[RPBE//rev-vdW-DF2] BH2 adsorbed on Ru(10-15) precovered with 2.4 Me-amd per nm², 1.69 nm² cell, Me-amd: N,N'-dimethylacetamidinate (remark: the same calculation in rev-vdW-DF2 missed its lab check on clean surfaces; the clean surface's cell may differ in width): ΔE_ads relative to the clean surface (positive = weaker adsorption) = 0.70 eV